{"compound": "interstitial O near the interface of HfO2 on Si(001)", "system": "0.6 Å into the Si from interface 2, the lower (001) face of Si against HfO2, bonded to 2 Si at charge 0, bonded to 1 Hf + 1 Si at charge -2", "method": "HSE06", "remark": "one site in one model; a metastable level; includes a wider rearrangement of the stack; its rebonding leaves an atom further out short of a bond; the defect moves or rebonds away from this site; its depth differs with its charge; this method missed its lab check", "Et − Ev (-1/-2), Si [eV]": 1.12, "separation of the Si conduction-band bottom from the -1/-2 charge-state transition level, E_CBM − ε [eV]": 0.01, "thermodynamic charge-state transition energy (-1/-2) measured from the valence band top of amorphous HfO2 [eV]": 3.98, "trap level (-1/-2) below EC of a-HfO2 [eV]": 1.57}
{"compound": "regular Si-Si bond with added F near the interface of Si4O5N2 on Si(001)", "system": "0.1 Å into the amorphous Si4O5N2 from interface 2", "method": "TASK", "remark": "one site in one model; its depth differs with its charge; the same calculation in HSE06 missed its lab check", "Et − Ev (+1/0), Si [eV]": 0.24}
{"compound": "V_Si near the interface of HfO2 over SiO2 on Si(110)", "system": "0.8 Å into the Si from interface 1, the upper (110) face of Si against SiO2, at a site bonded to 1 O + 3 Si", "method": "r²SCAN", "remark": "one site in one model; one charge is only metastable; includes a wider rearrangement of the stack; the same calculation in HSE06 missed its lab check", "Et − Ev (+2/+1), Si [eV]": -0.28, "Et − Ev (+2/0), Si [eV]": -0.44, "Et − Ev (+1/0), Si [eV]": -0.59}
{"compound": "interstitial O defect in the near-interface region of model 3 of the SiO2/Si(001) stack", "system": "2.4 Å into the amorphous SiO2 from interface 1, bonded to 2 Si at charge 0, bonded to 2 Si at charge -2", "method": "HISS", "remark": "one site in one model; the defect moves or rebonds away from this site; its depth differs with its charge; the same calculation in HSE06 missed its lab check", "Et − Ev (0/-1), Si [eV]": 0.59}
{"compound": "interstitial H atom near the interface of a Si2N2O layer on Si(001)", "system": "1.3 Å into the Si from interface 2, bonded to 2 Si at charge +1, bonded to 1 Si at charge -1", "method": "HISS", "remark": "one site in one model; the same calculation in HSE06 missed its lab check", "Et − Ev (+1/-1), Si [eV]": 1.00}
{"compound": "complex of one nitrogen vacancy and 2 hydrogen atoms near the interface of Si3N4 on Si(001)", "system": "2.1 Å into the amorphous Si3N4 from interface 1", "method": "TASK", "remark": "one site in one model; one charge is only metastable; the passivant doesn't stay bonded at the defect; the same calculation in HSE06 missed its lab check", "Et − Ev (+2/+1), Si [eV]": -1.48}
{"compound": "near-interfacial oxygen vacancy in the Al2O3/Si(001) system", "system": "6.7 Å into the amorphous Al2O3 from interface 2, the lower (001) face of Si against Al2O3, at a site bonded to 3 Al", "method": "r²SCAN", "remark": "one site in one model; a lower structure may be missing; the same calculation in HSE06 missed its lab check", "Et − Ev (+2/+1), Si [eV]": 0.46}
{"compound": "interstitial H near the interfaces of ZrO2 over SiO2 on Si(001)", "system": "2.1 Å into the amorphous SiO2 from interface 2, the first interface of SiO2 with ZrO2, bonded to 1 O at charge +1, bonded to 1 Zr at charge -1", "method": "TASK", "remark": "one site in one model; one charge is only metastable; the same calculation in HSE06 missed its lab check", "Et − Ev (+1/-1), Si [eV]": -0.17}